| Crystal | Symmetry | Case | experiment | Functional | Remark | Workfunction [eV] |
|---|---|---|---|---|---|---|
| Hf-Pd-Cu compound Hf4PdCu | P4/mmm | (110) face, 11.2 Å film | - | GGA-PBEsol | - | 3.92 |
| barium tantalum arsenide (Ba2TaAs3) | Cmcm | (100) face, 19.2 Å film | - | HISS | - | 2.01 |
| Au-Ag-In compound AuAg3In8 | Pm-3m | (111) face, 11.4 Å film | - | HSE | doubtful | 4.02 |
| tantalum tungsten selenide (Ta3WSe8) | - | neutral vacant Ta site (site 1 of 3) in a sheet, 36-atom cell | - | r²SCAN | - | 5.55 |
| La-Pt-Au compound La8PtAu2 | - | (110)-cut slab, about 10 Å thick (on the ordered crystal's own axes) | - | r²SCAN | - | 2.76 |
| IrGa2O6 | Pnnm | (010) surface, 10.3 Å film | - | HSE | - | 7.45 |
| Zr-In compound Zr5In3 | - | (110)-cut slab, about 8 Å thick ({101} on the underlying tetragonal axes), with Al for the outermost In | - | HSE | - | 4.08 |
| Rh-Cu compound Rh4Cu | I4/m | (110) face, 8.4 Å film | - | GGA-PBEsol | - | 4.90 |
| Ag | Fm-3m | (311) surface, 7.3 Å film | Ag (fcc, Fm-3m): work function 4.31 eV (thermionic) | PBEsol+D3(BJ) | - | 4.32 |
| yttrium platinum gallium germanide (YPt2GaGe) | P4/nmm | (100) face, 6.2 Å film | - | GGA-PBEsol | - | 4.14 |
| Zr3NiCu2Al3 | P-62m | (10-10) surface, 5.6 Å film | - | r²SCAN | - | 3.30 |
| Zr4NbC4 | - | (001) film, about 9 Å thick (on the ordered crystal's own axes), with Ge for the outermost C | - | HSEsol | doubtful: this k-mesh is coarse for a metal | 4.53 |
| barium iridium oxide (Ba2IrO3) | Immm | (100) face, 7.7 Å film | - | BEEF-vdW | - | 3.35 |
| Y-Pt-In compound Y4PtIn3 | - | (110)-cut slab, about 10 Å thick (on the ordered crystal's own axes) | - | GGA-PBEsol | - | 3.52 |
| FeAsSe (010) surface | P21/c | 14.5 Å film | - | DFT-LDA | - | 4.69 |
| Ti6C3O2 (110) surface | C2/m | 13.0 Å film | - | r²SCAN | - | 3.16 |